First-principles data

Task: estimate the HSE06-D3(BJ)//r2SCAN+rVV10 result for the etch step (*O)3SiH + HF(g) + NH3(g) → (*O)2SiHF + *OH + NH3(g) (HF breaking the Si-O back bond, with NH3 as the proton's relay) on α-cristobalite SiO2(101) with 4.9 Si-H per nm² (1.63 nm² cell) (remark: not checked against measurements).
Answer: combined adsorption energy E_ads of both molecules in the pre-reaction complex (negative if favourable) -0.90 eV, ΔE (separated reactants → separated products) 0.15 eV, energy of the separated products relative to the separated reactants for the best site found -0.28 eV and reaction energy before product desorption (relative to isolated reactants) -0.46 eV